- rutile O2Ti, Co_Ti, charge +2, spin 3/2, about Cs symmetry, nucleus: O with 3 Ti at 1.93 to 2.01 Å, 2.78 Å from the atom with the most spin: HSE06 (remark: a lower, rearranged state exists) isotropic ¹⁷O HFCC -3.14 MHz, ¹⁷O anisotropic HFCC A_aniso (A∥ = A_iso + 2A_aniso) 1.25 MHz, CQ(¹⁷O) 1.97 MHz, asymmetry of the EFG tensor 0.69, local spin population from Voronoi analysis 0.039 electrons, integrated s spin density inside the atomic PAW sphere 0.001 electrons
- monoclinic O2Zr (#14), Ti_Zr–C_O complex, charge -1, spin 1/2, on the O site with 4 Zr at a mean 2.21 Å, about C1 symmetry, nucleus: O with 3 Zr at 2.05 to 2.17 Å, 2.98 Å from the atom with the most spin: DD-PBE0 on HSE06 geometries (remark: this charge is never the stable one) isotropic ¹⁷O HFCC -6.57 MHz, ¹⁷O anisotropic HFCC A_aniso (A∥ = A_iso + 2A_aniso) -3.40 MHz, CQ(¹⁷O) -0.65 MHz, local spin population from Voronoi analysis 0.024 electrons